Simulation summary

Calculations on a Si dangling bond (backed by two O and one Si) near the interface of SiO2 on Si(110) (1.4 Å into the amorphous SiO2 from interface 1, total charge 0, reaction: among the atoms of Si• + H2S, a step that breaks S-H and forms Si-H) with HISS (remark: one path at one site in one model; the products have a lower arrangement; not checked against measurements) yield an energy change from the isolated neutral dangling bond and gaseous H2S to the final state of 0.47 eV.